| Formula | Space group | System | Theory | Remark | Formation energy [eV] |
|---|---|---|---|---|---|
| ordered Ge2.5Si1.5C3 | P1, no. 1 | neutral germanium self-interstitial, 28-atom simulation cell, with respect to the elemental phases | DFT-PBEsol | - | 3.90 |
| magnesium lead tin selenide MgPb3Sn2Se6 | P3m1, no. 156 | neutral magnesium-on-tin antisite (site 1 of 2), 36-atom simulation cell, with respect to the elemental phases | DFT-r2SCAN | - | -1.86 |
| CdIn2SiAs4 | I-42m | neutral As vacancy, 32-atom cell, from the pure elements | SG4 | doubtful: it includes the strain energy of another functional's geometry | 2.42 |
| tungsten titanium carbide WTiC2 | Pmm2, no. 25 | neutral tungsten vacancy, 32-atom simulation cell, with respect to the elemental phases | DFT-HSE06 | doubtful: it includes the strain energy of another functional's geometry | 4.59 |
| Sr2Pt3AgSn4 | P-4m2 | neutral Sn vacancy (site 3 of 3), 30-atom cell, from the pure elements | PET-OMAD-S (machine-learned potential) | - | 1.64 |
| ordered YSc2.5Ga0.5N4 | C222, no. 21 | neutral nitrogen vacancy (next to 1 Ga, 4 Sc and 1 Y), 32-atom simulation cell, with respect to the elemental phases | DFT-HSE06 | doubtful: it includes the strain energy of another functional's geometry | 3.09 |
| Sc3AlO | Pm-3m | neutral Al-on-Sc antisite, 40-atom cell, from the pure elements | DFT-r2SCAN | - | 1.98 |
| TiW intermetallic | Pmmn, no. 59 | neutral tungsten vacancy (next to 4 Ti and 4 W), 32-atom cell, Ti-rich growth conditions | r2SCAN+D3(BJ) | doubtful: it includes the strain energy of another functional's geometry | 2.78 |
| barium rhodium germanide Ba2Rh5Ge4 | Fmmm, no. 69 | neutral nitrogen interstitial, 33-atom simulation cell, with respect to the elemental phases | BEEF-vdW | doubtful: it includes the strain energy of another functional's geometry | 0.73 |
| zirconium manganese silicide Zr6MnSi2 | P31m, no. 157 | neutral silicon vacancy, 27-atom simulation cell, with respect to the elemental phases | DFT-HSE06 | doubtful: it includes the strain energy of another functional's geometry | 3.44 |
| manganese gold carbide Mn2AuC | P63/mmc, no. 194 | neutral nitrogen interstitial, 32-atom simulation cell, with respect to the elemental phases | DFT-HSE06 | doubtful: it includes the strain energy of another functional's geometry | 3.52 |
| Ir7In intermetallic | Fm-3m, no. 225 | neutral iridium vacancy (next to 2 In and 10 Ir), 32-atom cell, Ir-rich growth conditions | DFT-PBEsol | - | 1.59 |
| AsB6P2Sb3 | P3m1, no. 156 | neutral antimony self-interstitial, 48-atom simulation cell, with respect to the elemental phases | DFT-PBEsol | - | 6.48 |
| ZrTiZn4 | F-43m | neutral Zr vacancy, 24-atom cell, from the pure elements | DFT-PBEsol | - | 2.76 |
| S2Sc3Se | Immm, no. 71 | neutral scandium vacancy (site 2 of 2), 30-atom simulation cell, with respect to the elemental phases | optPBE-vdW | doubtful: it includes the strain energy of another functional's geometry | 0.63 |
| NaMoCl6 | R-3 | neutral Na-on-Mo antisite, 32-atom cell, from the pure elements | DFT-r2SCAN | - | 4.69 |
| hafnium vanadium phosphide HfV2P | Cmcm, no. 63 | neutral boron interstitial, 24-atom simulation cell, with respect to the elemental phases | MS-B86bl | doubtful: it includes the strain energy of another functional's geometry | -0.19 |
| ordered BaIn0.5Ga3.5 | P-4m2, no. 115 | neutral gallium vacancy (site 4 of 5), 30-atom simulation cell, with respect to the elemental phases | DFT-HSE06 | doubtful: it includes the strain energy of another functional's geometry | 1.52 |
| ZrNi4Ga intermetallic | F-43m, no. 216 | neutral zirconium-on-nickel antisite, 24-atom simulation cell, with respect to the elemental phases | DFT (LDA) | doubtful: it includes the strain energy of another functional's geometry | 0.79 |
| Al3B3N5P | Cm, no. 8 | neutral aluminum-on-boron antisite (next to 3 N), 36-atom simulation cell, with respect to the elemental phases | r2SCAN+D4 | doubtful: it includes the strain energy of another functional's geometry | -2.46 |
| Zr2Pd2Cu2GaAl | P-4m2 | neutral Ga-on-Al antisite, 32-atom cell, from the pure elements | DFT-r2SCAN | - | 0.27 |
| Mg6Ag5Sn intermetallic | C2/m, no. 12 | neutral silver vacancy (site 3 of 3), 24-atom simulation cell, with respect to the elemental phases | DFT (LDA) | doubtful: it includes the strain energy of another functional's geometry | 0.69 |
| ordered W0.5Mo0.5CuAl4 | P312, no. 149 | neutral boron interstitial, 36-atom simulation cell, with respect to the elemental phases | DFT-HSE06 | doubtful: it includes the strain energy of another functional's geometry | 0.36 |
| Co2NiAl3 | P4/mmm | neutral N interstitial, 24-atom cell, from the pure elements | DFT-HSE06 | doubtful: it includes the strain energy of another functional's geometry | 1.78 |